Computed values

With DFT (r2SCAN), we obtain for CdWN2 in P63/mmc a magnetic moment of 0.00 μB/atom.